Simulation summary

Gd3Hg2Ni2 in No. 65 was studied in DFT-r2SCAN, where its resistivity–mean free path product along the worst axis equals 28.6 ×10⁻¹⁶ Ω m².

Cu2Ga4La3 in No. 8 was studied in DFT-r2SCAN, where its resistivity–mean free path product along the worst axis equals 44.1 ×10⁻¹⁶ Ω m².

AuCuPSr in No. 129 was studied in DFT-r2SCAN, where its resistivity–mean free path product along the worst axis equals 98.7 ×10⁻¹⁶ Ω m².

Within DFT-r2SCAN, LaRhIn in C2/m is found to have a resistivity–mean free path product along the worst axis of 37.3 ×10⁻¹⁶ Ω m².

Within DFT-r2SCAN, Al3Cu4La2Mg in No. 115 is found to have a resistivity–mean free path product along the worst axis of 22.6 ×10⁻¹⁶ Ω m².

B2Mn2Si in No. 65 was studied in DFT-r2SCAN, where its resistivity–mean free path product along the worst axis equals 31.6 ×10⁻¹⁶ Ω m².

Within DFT-r2SCAN, Ni3SiW2 in No. 38 is found to have a resistivity–mean free path product along the worst axis of 25.6 ×10⁻¹⁶ Ω m² and a spin polarization P of the electric current of 27 %.

Within DFT-r2SCAN, Pt2Sc2Zn15 in No. 166 is found to have a resistivity–mean free path product along the worst axis of 18.4 ×10⁻¹⁶ Ω m².

Within DFT-r2SCAN, As2Pd6Sr in No. 123 is found to have a resistivity–mean free path product along the worst axis of 14.7 ×10⁻¹⁶ Ω m².

Within DFT-r2SCAN, AgAuY in No. 63 is found to have a resistivity–mean free path product along the worst axis of 20.1 ×10⁻¹⁶ Ω m².

Cu2Ge4La3Ru2 in No. 71 was studied in DFT-r2SCAN, where its resistivity–mean free path product along the worst axis equals 29.6 ×10⁻¹⁶ Ω m².

Within DFT-r2SCAN, Hf5Sb2V in No. 140 is found to have a resistivity–mean free path product along the worst axis of 29.6 ×10⁻¹⁶ Ω m².

MgCu2Al in P63/mmc was studied in DFT-r2SCAN, where its resistivity–mean free path product along the worst axis equals 15.0 ×10⁻¹⁶ Ω m².

As4NiPd3Sr2 in No. 115 was studied in DFT-r2SCAN, where its resistivity–mean free path product along the worst axis equals 80.4 ×10⁻¹⁶ Ω m².

CeFeSi-type GeTbTi was studied in DFT-r2SCAN, where its resistivity–mean free path product along the worst axis equals 58.8 ×10⁻¹⁶ Ω m² and its spin polarization P of the electric current equals -15 %.

Cu2RuSc3 in No. 123 was studied in DFT-r2SCAN, where its resistivity–mean free path product along the worst axis equals 10.8 ×10⁻¹⁶ Ω m².